With r2SCAN, we obtain for the neutral Ga_Mg defect in GaPd2Mg [No. 225] (simulation box of 32 atoms) a mean radial displacement of the defect's first coordination shell (positive outward) of -0.081 Å and a max. displacement of host atoms of 0.081 Å.
With r2SCAN, we obtain for the neutral P_As defect (site 5 of 5) in Al8PAs5Sb2 [No. 6] (simulation box of 48 atoms) a mean radial displacement of the defect's first coordination shell (positive outward) of -0.062 Å and a max. displacement of host atoms of 0.063 Å.
Calculations on the neutral V_O defect (2-fold site) in potassium monouranate [No. 139] (simulation box of 35 atoms) with PBEsol yield a mean radial displacement of the defect's first coordination shell (positive outward) of 0.064 Å and a max. displacement of host atoms of 0.176 Å.
With r2SCAN, we obtain for the neutral Vac_N defect in V3NbTa2N6 [No. 174] (simulation box of 36 atoms) a mean radial displacement of the defect's first coordination shell (positive outward) of -0.003 Å and a max. displacement of host atoms of 0.066 Å.